At the HSE06 on r²SCAN geometries level, an O atom (bonded to 2 Ga and 2 Zn; to 1 Ga and 2 Zn without the defect; 3.44 Å from the defect) at an O vacancy holding one H (charge -1; as H on metal; the missing O was bonded to 2 In and 1 Ga; nearest metals In at 1.4 Å, In at 2.1 Å, Ga at 2.7 Å, Ga at 3.2 Å and Zn at 3.2 Å) in InGaZnO4 (amorphous, low density, 5.53 g/cm³) (remark: such values missed their lab check; a learned potential made the glass; it may ionize in a larger cell; metals trap two of the electrons, and in HSE06 such forms are almost never as stable as charge +1) shows a ¹⁷O quadrupole coupling constant (C_Q) of -5.09 MHz.